Formula  Symmetry  System  Theory  Remark  Result
GaTa₅Si₂  I4/mcm  neutral antisite Si on the Ga sublattice (SiGa), supercell of 32 atoms  DFT-r2SCAN  -  mean density of states in a window of roughly ±0.4 eV centred on E_F 0.272 states/eV per atom
TlK₂PO₄  Imm2  -  MACE-MPA-0 (machine-learned potential)  -  frequency of the lowest Γ-point optical mode (negative values denote imaginary frequencies) 37.58 cm-1
PbO2  Pnma  Sn substituting for Pb, 1 in 8  DFT (LDA)  doubtful: it includes the strain energy of another functional's geometry  substitutional energy -2.14 eV
SnGe₅S₆  -  atomically thin sheet  DFT-PBEsol  -  ΔE_f -0.25 eV atom⁻¹
HRhS2  Pmn21  sheet, 1 layer  r2SCAN+D3(BJ)  doubtful  effective mass of electrons 0.18 m0
TaNb5C3  R3  neutral Ta vacancy, 36-atom cell  DFT-PBEsol  -  mean density of states in a window of roughly ±0.4 eV centred on E_F 0.559 states/eV per atom
PdZrSb  Pnma  neutral antisite Pd on the Zr sublattice (PdZr), supercell of 24 atoms  OFR2  -  mean density of states in a window of roughly ±0.4 eV centred on E_F 0.469 states/eV per atom
AlAu₂Ti₅  I4/mmm  (100) face, 10.0 Å thick  DFT-PBEsol  -  surface energy per unit area 1.94 J/m²
FeOsP₂  Pmc2₁  -  DFT-PBEsol  -  volume 12.2 Å³ per atom
Zn₂AgBa  R3m  (11-20) face, 4.5 Å thick  PET-OMAD-S (machine-learned potential)  -  surface energy per unit area 0.65 J/m²
Co₂Sc₃Si₄  C2/m  -  DFT-PBEsol  -  volume 15.0 Å³ per atom
Nb₃S₄  P6₃/m  Fe substituting for Nb (FeNb), 16.7% Fe doping  DFT-r2SCAN  -  a-axis length 9.596 Å; c-axis lattice parameter 3.407 Å; average distance from the dopant site to its 8 nearest neighbors 2.583 Å; ΔV_atom/V_atom -0.343 %